Simulation summary

Crystal; System; Functional; abs(ν_imag) [cm^-1]; Length of the additional Pt-Si bond between the two reactants [Å]; Mayer bond index of the additional Pt–Si bond joining the two reactants; Overall charge on the first reactant's atoms by Hirshfeld (stockholder) partitioning [e]
transition state of the gas-phase ligand exchange Pt(CH3)2(cod) + Si2H6 → PtH(CH3)(cod) + CH3SiH2SiH3; "singlet path, step 1 of 2; cod: 1,5-cyclooctadiene"; ωB97X-D3(BJ); 92; 2.70; 0.29; 0.08